First-principles data

Calculations on a freestanding Hf0.5Zr0.5O2 membrane with (101) faces and 8 cation layers, derived from the polar oIII polymorph (Pca2_1) (polar along c, Hf and Zr ordered in alternate layers, positive face with 2 adsorbed H2O minus 1 H⁺, negative face with 2 adsorbed H2O plus 1 H⁺, all per 37 Å²) with r²SCAN on r²SCAN+rVV10 geometries (remark: not checked against measurements; the bare film is only metastable) yield an energy change from the bare film (per cell, taking up H2O, negative if favorable) of -7.943 eV.